DFT results

| compound | space group | system | method | remark | result |
|---|---|---|---|---|---|
| tetragonal Cl6 Po1 Rb2(101) slab | No. 87 | 11.9 Å thick | BEEF-vdW | - | conduction band minimum below the vacuum level 3.55 eV |
| tetragonal Ba1 Na2 Se4 Si1(100) slab | No. 121 | 11.1 Å thick | SCAN+rVV10 | doubtful: it includes the strain energy of another functional's geometry | surface energy γ 0.44 J/m² |
| Y4InS2 | P21/m | - | r²SCAN | - | a 3.960 Å; b 13.53 Å; c lattice constant 6.863 Å |
| tetragonal Au2 Nb3 | No. 139 | vanadium substituting for niobium (next to 2 Au and 12 Nb), 1 out of 15 | r²SCAN | - | substitution energy 0.32 eV |
| tetragonal Ca1 Ir2 Zn4 | No. 139 | - | PET-OMAD-S (machine-learned potential) | - | C44 43.87 GPa; isotropic Poisson ratio (VRH) 0.343; polycrystalline longitudinal elastic wave velocity v_l 4.414 km s⁻¹; v_t (polycrystal) 2.157 km s⁻¹; Debye characteristic temperature from elastic data 289.8 K |
| HfS2 | Fd-3m | - | GGA-PBEsol | - | enthalpy of formation -1.60 eV/atom |
| triclinic Hf1 Ni1 Zn11 | No. 2 | neutral vacancy on the zinc sublattice (next to 1 Hf, 1 Ni and 12 Zn), 26-atom cell, μ_i = μ_i(pure element) | GGA-PBEsol | - | energy of formation 1.23 eV |
| Sc4STe5 | C2/m | - | HSE | - | DOS near E_F (about ±0.2 eV) 0.097 states/eV per atom |